First-principles data

formula & space group & system & functional & magnetic moment [μB/atom] \\
\hline
CsCrTe2 & No. 160 & under biaxial strain of +1% in the (0001) plane & HSE06 & 0.75 \\